HSE06 (partly with r2SCAN force constants) + T-matrix and Boltzmann transport predicts that aluminum at the carbon position in 4H-silicon carbide in P6$_{3}$mc (4H polytype, hexagonal carbon site, q = +1, 2 unpaired spins, without phonon-carrier scattering, orientation-averaged) (remark: the same calculation in r2SCAN missed its lab check on dopants that give free carriers; the defect's scattering is probably a little low; leaves out scattering by the defect's spin or reorientation; from a small supercell, whose images affect the defect strongly) has a lattice thermal conductivity at 300 K for a defect concentration of 1 × 10¹⁷ cm⁻³ of 468 W/mK, a lattice thermal conductivity at 300 K for a defect concentration of 1 × 10¹⁸ cm⁻³ of 442 W/mK, a phonon contribution to the thermal conductivity at 300 K with 1 × 10¹⁹ defects per cm³ of 334 W/mK and a lattice thermal conductivity κ$_{L}$ (300 K, 1e20 defects/cm³) of 170 W/mK.